Crystal	Space group	Case	Functional	Remark	Result
clean Si(001)-(2×1) with a single substitutional P in the top layer, at the nearest equivalent site not directly bonded to the reaction site	-	reaction SiH2Cl2(g) → SiHCl2* + H* (dissociative adsorption) at the two atoms of one dimer (bare Si and bare Si), 2.36 nm² surface cell	r²SCAN+rVV10	-	Si-Si distance at the transition state (a bond that the reaction forms) 2.88 Å; H-Si distance at the transition state (a bond that the reaction forms) 1.66 Å; Si-H distance at the transition state (a bond that the reaction breaks) 1.62 Å; lower bound on the transition state's imaginary frequency 92 cm-1
Rh interstitial in a-HfSiO4	-	in the 0 charge state, mean over the most stable site of each cell	r2SCAN meta-GGA	not checked against measurements; a learned potential made the glass	solution energy (against bulk Rh) 2.53 eV; solution energy (against a free Rh atom) -2.88 eV
rock salt AlN with Lu on 50% of the cation sites	-	stress-free, one quasi-random Al24Lu24N48 cell	r2SCAN meta-GGA	the same calculation in r2SCAN+rVV10 missed its lab check	energy relative to the wurtzite phase 195.7 meV per formula unit
pristine Cu2O(111)	-	ordered monolayer of the alcohol C10H5F17O (R-OH → RO* + H*, R = 1H,1H,2H,2H-perfluorodecyl, H* on a surface anion), coverage 2.15 molecules nm⁻², 2 per surface cell	r²SCAN+rVV10 on rev-vdW-DF2 geometries	not checked against measurements; a non-stoichiometric surface may be more stable; protons moved, so the layer isn't quite the equation's product; includes a rearrangement of the surface	reaction energy per molecule (from the uncoated surface and the gas, negative if favourable) -2.01 eV
gaseous TaF5(thf)⁻	-	doublet, anion of: pentafluoro(tetrahydrofuran)tantalum	ωB97X-D3(BJ)	-	highest Hirshfeld spin population on one F atom 0.06; Hirshfeld spin population on the tetrahydrofuran ligand 0.04
scission of surface-bound CCCO into surface-bound C2 and CO on Rh(211)	-	-	optB88-vdW//rev-vdW-DF2	the same calculation in rev-vdW-DF2 missed its lab check	activation barrier from the adsorbed reactant 0.51 eV
substitutional nitrogen impurity (N_O) in an amorphous oxide of In and Ga in the atomic ratio 1:2	-	where the host O had bonds of 1.82 Å to Ga and 2.10 and 2.21 Å to In, Fermi level at the bottom of the conduction band, with respect to 1/2 N2 and 1/2 O2	DD-PBE0	a learned potential made the glass; not checked against measurements, and a related check on crystals missed; one site in one model	formation energy (charge +1) 6.57 eV; formation energy (charge -1) 3.28 eV
surface dissociation step AlFI* + * → AlI* + F* on Al/Rh-terminated RhAl(110)	-	-	optB88-vdW//rev-vdW-DF2	the same calculation in rev-vdW-DF2 missed its lab check; a pose with a barely broken bond is lower	activation barrier from the adsorbed reactant 0.87 eV
an O vacancy in amorphous In-Ga-Zn oxide (In:Ga:Zn = 2:1:3)	-	162-atom sample no. 2	HSE06 + transition-state theory with r²SCAN prefactors	a learned potential made the glass; not checked against measurements; corrected for the glass's own relaxation	activation energy of the defect's diffusivity (charge +2, 100 to 400 °C) 0.90 eV; log10 of the diffusivity's Arrhenius prefactor in cm²/s (charge +2, 100 to 400 °C) -0.5
(-111)-oriented monoclinic HfO2 after surface hydroxylation (2.3 × 10¹⁴ terminal and 2.3 × 10¹⁴ bridging OH groups/cm²)	-	C atom (bonded to 2 H, C and Al; C-C 1.54 Å, C-Al 1.98 Å) of intact adsorbed AlEt3, θ = 0.76 nm⁻²	PBEsol ΔSCF on r²SCAN+rVV10 geometries	its lab check passed, but had no case like this; a bond of the surface opens	core-level C 1s binding energy (from the vacuum level of the adsorbate-free surface, calibrated to one measured line) 288.12 eV
normal-density amorphous SiO2 generated by bond switching	-	one H2O molecule, single-cell bottleneck in a ring containing 7 silicon and 7 oxygen atoms, center-to-nearest-atom distance 2.37 Å in the pristine glass, closest approach 1.72 Å between H and O, evaluated at the transition state	r²SCAN+rVV10	the glass is a bond-switching model	harmonic wavenumber of the guest with the glass held still (highest mode) 3840 cm-1; harmonic wavenumber of the guest with the glass held still (2nd highest mode) 3740 cm-1; harmonic wavenumber of the guest with the glass held still (3rd highest mode) 1630 cm-1; harmonic wavenumber of the guest with the glass held still (4th highest mode) 520 cm-1; harmonic wavenumber of the guest with the glass held still (5th highest mode) 400 cm-1; harmonic wavenumber of the guest with the glass held still (6th highest mode) 330 cm-1
gas-phase dissociative electron attachment e⁻ + InH(OEt) → InH⁻ + OEt	-	-	CCSD(T)//ωB97X-D3(BJ)	not checked against measurements; a structure keeps a stray imaginary mode	thermochemical threshold energy at 0 K 1.54 eV
aqueous [PH(O)2-OCH2CH3]⁻	-	bond at the dash intact, prior to any attack	B3LYP-D4/C-PCM	-	P-O distance (bond to the leaving group) 1.625 Å
AlN	P6_3mc	Zn on Al's site at the I2 stacking fault on (0001), charge state -1	HSE06 on r²SCAN geometries	not checked against measurements	segregation energy (on the site nearest the fault plane, negative if bound, from the side of the polar fault on which the guest's energy is lower) 0.156 eV; segregation energy (on the lowest site near the fault, negative if bound, from the side of the polar fault on which the guest's energy is lower) -0.016 eV
clean Si(001)-2×1, with its top three layers of Ge	-	reaction SiH3CH3(g) → SiH2CH3* + H* (dissociative adsorption) at the two atoms of one dimer (bare Ge and bare Ge), 2.36 nm² cell	transition-state theory on RPBE//r²SCAN+rVV10	r2SCAN+rVV10 missed its lab check on barriers	log10 of the rate of crossing the barrier in s⁻¹ (from the gas at 1 Torr, per free site, 400 °C) -4.2; log10 of the rate of crossing the barrier in s⁻¹ (from the gas at 1 Torr, per free site, 600 °C) -2.6; log10 of the rate of crossing the barrier in s⁻¹ (from the gas at 1 Torr, per free site, 800 °C) -1.5; log10 of the rate of crossing the barrier in s⁻¹ (from the gas at 1 Torr, per free site, 1000 °C) -0.8
gaseous BMe2(NEtMe)	-	name: (ethylmethylamino)dimethylborane	binary-encounter-Bethe (BEB) theory on Hartree-Fock orbitals with an ωB97M-V threshold	not checked against measurements	electron-impact ionization rate coefficient (Maxwellian electrons, kT = 2 eV) 3.5e-16 m³/s; electron-impact ionization rate coefficient (Maxwellian electrons, kT = 3 eV) 2.9e-15 m³/s; electron-impact ionization rate coefficient (Maxwellian electrons, kT = 5 eV) 2e-14 m³/s; electron-impact ionization rate coefficient (Maxwellian electrons, kT = 10 eV) 1.1e-13 m³/s